First-principles data

At the AM05 level, In2Ag3Sn2 [C2/m] shows a volume of 21.5 Å³/atom.